Simulation summary

A Cu$_{\mathrm{Ba}}$ center in tetragonal BaTiO$_{3}$ [P4mm] was studied in r2SCAN (remark: the perfect host is probably unstable at 0 K), where its Bader charge on Cu for defect charge state q = +1 equals 1.27 e, its Bader charge on Cu for defect charge state q = 0 equals 1.13 e and its Bader charge on Cu for defect charge state q = -1 equals 0.78 e. Within r2SCAN, Cu on Hf's site in HfZrO4 [P-1] (an ordered alloy) (remark: this charge state isn't settled) is found to have a Bader charge on Cu for defect charge state q = -1 of 1.46 e. The added Cu atom (originally bonded to 3 Cu) carrying 2 CH3COO on Cu(111) slab with an adatom (1.37 nm^2 surface supercell) was studied in r²SCAN+rVV10, where its Bader atomic charge of Cu equals 0.53 e, its total Bader charge on the ligands equals -1.37 e, its outward displacement of the Cu atom equals 0.01 angstrom, its minimum Cu-surface bond length equals 2.39 angstrom and its residual coordination number of the Cu atom to the surface equals 3. Within r2SCAN, a Cu$_{\mathrm{C}}$ center in 3C-SiC [F$\bar{4}$3m] is found to have a Bader charge on Cu for defect charge state q = +3 of -0.33 e and a Bader charge on Cu for defect charge state q = +2 of -0.95 e. Within r²SCAN+rVV10, a Cu$_{\mathrm{Al}}$ center in cubic ordered In$_{0.75}$Al$_{0.25}$As [P$\bar{4}$3m] (ordered alloy) is found to have a Bader charge on Cu for defect charge state q = -1 of 0.29 e and a Bader charge on Cu for defect charge state q = -2 of 0.22 e. Within r²SCAN+rVV10, interstitial Cu in rhombohedral Sb2Te3 [R-3m] is found to have a Bader charge on Cu for defect charge state q = +1 of 0.21 e.